Simulation summary

| compound | space group | functional | result |
|---|---|---|---|
| Mn9Nb2Sc | C2/m | DFT (r2SCAN) | shortest Mn–Mn distance 2.42 Å; minimum niobium–manganese bond distance d_min 2.83 Å; minimum scandium–manganese bond distance d_min 2.90 Å |
| PdIr4La8 | C2/m | DFT (r2SCAN) | minimum lanthanum–iridium bond distance d_min 2.83 Å; minimum lanthanum–palladium bond distance d_min 2.97 Å |
| C32H26Mn2N4O10 | P-1 | r2SCAN+rVV10 | minimum hydrogen–oxygen bond distance d_min 0.98 Å; minimum hydrogen–carbon bond distance d_min 1.08 Å; minimum carbon–oxygen bond distance d_min 1.24 Å; minimum nitrogen–carbon bond distance d_min 1.33 Å; shortest C–C distance 1.36 Å; minimum manganese–oxygen bond distance d_min 2.08 Å |
| ZnRhNi2 | I4/mmm | DFT (r2SCAN) | shortest Ni–Ni distance 2.57 Å; minimum rhodium–zinc bond distance d_min 2.57 Å |
| CsRb3Cl4 | Cmmm | r2SCAN+rVV10 | minimum rubidium–chlorine bond distance d_min 3.25 Å; minimum cesium–chlorine bond distance d_min 3.40 Å |
| ZrMn5Y4O15 | P1 | r2SCAN+U | minimum manganese–oxygen bond distance d_min 1.86 Å; minimum zirconium–oxygen bond distance d_min 2.06 Å; minimum yttrium–oxygen bond distance d_min 2.21 Å |
| Rh2KSbP | I4mm | DFT (r2SCAN) | minimum rhodium–phosphorus bond distance d_min 2.29 Å; minimum rhodium–antimony bond distance d_min 2.62 Å; minimum potassium–phosphorus bond distance d_min 3.44 Å |
| Ir9TiZr2 | P4/mmm | DFT (r2SCAN) | shortest Ir–Ir distance 2.71 Å; minimum titanium–iridium bond distance d_min 2.71 Å; minimum zirconium–iridium bond distance d_min 2.77 Å |
| K2HAsO4·6H2O | Cc | DFT (r2SCAN) | minimum hydrogen–oxygen bond distance d_min 0.98 Å; minimum arsenic–oxygen bond distance d_min 1.67 Å; minimum potassium–oxygen bond distance d_min 2.66 Å |
| PuRb2Br4F2 | P-1 | r2SCAN+U | minimum plutonium–fluorine bond distance d_min 2.11 Å; minimum plutonium–bromine bond distance d_min 2.79 Å; minimum rubidium–fluorine bond distance d_min 2.88 Å |
| Zn2Rh3Np | P-3m1 | DFT (r2SCAN) | minimum rhodium–zinc bond distance d_min 2.55 Å; minimum neptunium–rhodium bond distance d_min 2.72 Å |
| NpPO4Cl | C2/m | r2SCAN+U | minimum phosphorus–oxygen bond distance d_min 1.51 Å; minimum neptunium–oxygen bond distance d_min 2.20 Å; minimum neptunium–chlorine bond distance d_min 2.69 Å |
| PuBa2O3 | Cmc2_1 | DFT (r2SCAN) | minimum plutonium–oxygen bond distance d_min 2.21 Å; minimum barium–oxygen bond distance d_min 2.60 Å |
| InSr2Si2 | Cmmm | DFT (r2SCAN) | shortest Si–Si distance 2.39 Å; minimum indium–silicon bond distance d_min 3.08 Å; minimum strontium–silicon bond distance d_min 3.23 Å |
| GaCu2Ni2 | C2/m | DFT (r2SCAN) | shortest Cu–Cu distance 2.44 Å; minimum nickel–gallium bond distance d_min 2.48 Å |
| Ga3PdCa2 | Cm | DFT (r2SCAN) | minimum palladium–gallium bond distance d_min 2.56 Å; shortest Ga–Ga distance 2.60 Å; minimum calcium–gallium bond distance d_min 3.04 Å; minimum calcium–palladium bond distance d_min 3.07 Å |
| Mg5Y6Ge | Cmmm | DFT (r2SCAN) | minimum yttrium–germanium bond distance d_min 3.12 Å; minimum yttrium–magnesium bond distance d_min 3.18 Å |
| PtCaN | P4_2/mmc | DFT (r2SCAN) | minimum platinum–nitrogen bond distance d_min 1.89 Å; minimum calcium–nitrogen bond distance d_min 2.58 Å |
| CaLiNaI4 | Imma | r2SCAN+rVV10 | minimum lithium–iodine bond distance d_min 2.73 Å; minimum calcium–iodine bond distance d_min 3.10 Å; minimum sodium–iodine bond distance d_min 3.14 Å |
| Zn9CuRu2 | P4/mmm | DFT (r2SCAN) | minimum copper–zinc bond distance d_min 2.63 Å; minimum ruthenium–zinc bond distance d_min 2.63 Å; shortest Zn–Zn distance 2.63 Å |
| Cu4YP3 | P4/mmm | DFT (r2SCAN) | shortest P–P distance 2.23 Å; minimum copper–phosphorus bond distance d_min 2.35 Å; minimum yttrium–phosphorus bond distance d_min 3.01 Å |
| CsCl-type CdCa | - | DFT (r2SCAN) | minimum calcium–cadmium bond distance d_min 3.31 Å |
| Nb2BaTl2O7 | C2/m | r2SCAN+rVV10 | minimum niobium–oxygen bond distance d_min 1.85 Å; minimum thallium–oxygen bond distance d_min 2.59 Å; minimum barium–oxygen bond distance d_min 2.81 Å |
| CrPbF5 | C2/c | r2SCAN+U | minimum chromium–fluorine bond distance d_min 1.88 Å; minimum lead–fluorine bond distance d_min 2.38 Å |
| Cr4P7O24 | P-1 | r2SCAN+U | minimum phosphorus–oxygen bond distance d_min 1.48 Å; minimum chromium–oxygen bond distance d_min 1.86 Å |
| TaNiB | P21/m | DFT (r2SCAN) | minimum nickel–boron bond distance d_min 2.14 Å; minimum tantalum–boron bond distance d_min 2.40 Å |
| CaPb2PuO6 | P21/c | DFT (r2SCAN) | minimum plutonium–oxygen bond distance d_min 1.93 Å; minimum calcium–oxygen bond distance d_min 2.31 Å; minimum lead–oxygen bond distance d_min 2.35 Å |
| Ra2NiO6H6 | P2_1/c | r2SCAN+U | minimum oxygen–hydrogen bond distance d_min 0.97 Å; minimum nickel–oxygen bond distance d_min 2.09 Å; minimum radium–oxygen bond distance d_min 2.79 Å |
| Mn3Ag4O8 | R32 | r2SCAN+U | minimum manganese–oxygen bond distance d_min 1.87 Å; minimum silver–oxygen bond distance d_min 2.19 Å |
| RbAg2PSe3S | Cm | r2SCAN+rVV10 | minimum phosphorus–sulfur bond distance d_min 2.05 Å; minimum phosphorus–selenium bond distance d_min 2.22 Å; minimum silver–sulfur bond distance d_min 2.63 Å; minimum rubidium–sulfur bond distance d_min 3.31 Å |
| BaAl(BO3)F2 | P-62c | DFT (r2SCAN) | minimum boron–oxygen bond distance d_min 1.37 Å; minimum aluminum–oxygen bond distance d_min 1.79 Å; minimum aluminum–fluorine bond distance d_min 1.84 Å; minimum barium–fluorine bond distance d_min 2.87 Å |
| Ir2CoScB2 | Cmmm | DFT (r2SCAN) | minimum cobalt–boron bond distance d_min 2.00 Å; minimum iridium–boron bond distance d_min 2.19 Å; shortest Sc–Sc distance 2.97 Å |